{"compound": "Sn2P2S6", "space_group": "R-3", "method": "HSE06", "calculated lowest direct bandgap [eV]": 2.38}
{"compound": "Dy3Sc2S6", "space_group": "C2/m, monoclinic", "method": "r2SCAN, for the best-conducting or the mean polarisation", "lowest plasmon energy for the electric field along the most conductive direction or averaged over directions [eV]": 2.14}
{"compound": "Hg3Al2S2Br4", "space_group": "P-1", "method": "HSE06", "calculated band-gap energy [eV]": 2.99}
{"compound": "Li2MgCd", "space_group": "Fm-3m", "method": "PBEsol", "ρph(300 K) along the most conductive axis [μΩ-cm]": 8.23, "ρ_max/ρ_min over crystal directions": 1.00, "Ziman resistivity ρe-ph at T = 77 K [μΩ-cm]": 1.34, "temperature coefficient of resistivity (TCR) due to electron-phonon scattering at room temperature [% per K]": 0.37, "electron momentum relaxation time at room temperature (Drude model) [fs]": 11.4, "Drude plasma frequency ωp from PBEsol [eV]": 7.22}
{"compound": "ScCuCd", "space_group": "P-62m, hexagonal", "method": "isotropic Eliashberg theory in r2SCAN", "Tc obtained from the isotropic Eliashberg equations with the r²SCAN functional [K]": 0.6}
{"compound": "HfRuSi", "space_group": "P-62m", "method": "r2SCAN+rVV10", "mean atomic volume [Å^3/atom]": 15.4}
{"compound": "LiSbP2Se6", "space_group": "Pc", "method": "r2SCANh", "mean atomic volume [Å^3/atom]": 25.3}
{"compound": "PbReO4I", "space_group": "Pmn2_1, orthorhombic", "method": "r2SCAN+rVV10", "mean atomic volume [Å^3/atom]": 19.1}
{"compound": "Rb2In4O7", "space_group": "P-31m, trigonal", "method": "r2SCAN+rVV10", "ρ [g/cm³]": 6.13, "decomposition energy ΔEd (compound minus competing phases) [meV/atom]": 21, "atomization energy per atom [eV atom⁻¹]": 4.30, "measured": "density = 6.13 g/cm³ (calculated from X-ray cell)"}
{"compound": "BaTl4", "space_group": "C2/m", "method": "r2SCAN", "ρ [g/cm³]": 9.81, "decomposition energy ΔEd (compound minus competing phases) [meV/atom]": 3, "atomization energy per atom [eV atom⁻¹]": 2.39, "DOS at EF [per eV per atom]": 0.40}
{"compound": "RbCdF3", "space_group": "I4/mcm, tetragonal", "method": "r2SCAN", "ρ [g/cm³]": 4.95, "decomposition energy ΔEd (compound minus competing phases) [meV/atom]": -14, "atomization energy per atom [eV atom⁻¹]": 3.60, "measured": "RbCdF3 (perovskite (cubic), Pm-3m): density = 4.971 g/cm³ (298 K, X-ray)"}
{"compound": "LiTlC4O4", "space_group": "I-4, tetragonal", "method": "r2SCAN", "ΔEf [eV atom⁻¹]": -0.85}